Computed values

Mg2Pd3O8 (P6_3mc, No. 186), +1.12% shear deformation between [1-100] and [0001] by r2SCAN+rVV10 (remark: doubtful: the k-points may have missed a band edge, or a crossing of bands) → mean electron effective mass 1.30 electron masses
alpha-PbO (P4/nmm) by LDA → mean electron effective mass 0.31 electron masses
Ba2ZrSnO6 (P4/mmm, No. 123), +3.6% (110) biaxial strain, out-of-plane dimension fixed by LAK → mean electron effective mass 0.39 electron masses
SnGeSi2O8 (P3), at 4 GPa by r2SCAN → mean electron effective mass 0.56 electron masses
tetragonal BaTiO3 (P4mm), -1.2% biaxial strain in the (110) plane by PBE → mean electron effective mass 0.64 electron masses [experimental value: unstrained BaTiO3 (P4mm): electron mass = 6.5 m_e]
Y2In3AlN6 (Amm2) by r2SCAN → mean electron effective mass 0.15 electron masses
Mo3WS8 (Pmm2, No. 25), +1.6% (010) biaxial strain, out-of-plane dimension fixed by rev-vdW-DF2 (remark: doubtful) → mean electron effective mass 0.64 electron masses
SiGe5N8 (Pm, No. 6), -1.5% equibiaxial strain in (001) by r2SCAN → mean electron effective mass 0.30 electron masses
SnSi3O8 (C2/m, No. 12) by GLLB-SC → mean electron effective mass 0.43 electron masses
SnGe5N8 (R-3m, No. 166), -2.4% equibiaxial strain in (11-20) by r2SCAN → mean electron effective mass 0.28 electron masses
GaAl3N4 (Cm), -1% biaxial strain in the (001) plane by PBE → mean electron effective mass 0.28 electron masses
KAuO2 (Cmcm, No. 63), under uniaxial strain of +1% in the [001] direction by PBE (remark: doubtful: the k-points may have missed a band edge, or a crossing of bands) → mean electron effective mass 1.22 electron masses